Simulation summary

formula, symmetry, system, functional, remark, result, observed
molybdenum, -, -, rSCAN, -, computed band gap 0.00 eV, "band gap = 0 eV (a metal, no gap)"
hcp nickel(101̄0) slab, "P6₃/mmc, No. 194", 6.4-Å-thick slab, vdW-DF-cx, -, net magnetic moment 0.67 μB per atom, -
Nb₂Br₅Cl₃, "Cm, No. 8", -, PBE+D3(BJ), doubtful, static dielectric constant 7.8, -
zinc-blende SiGe, F-43m, "(110) surface, 11.8 Å film, hydrogen-capped", SevenNet-0 (machine-learned potential), -, surface energy relative to the bulk and H2 molecules 0.138 J/m², -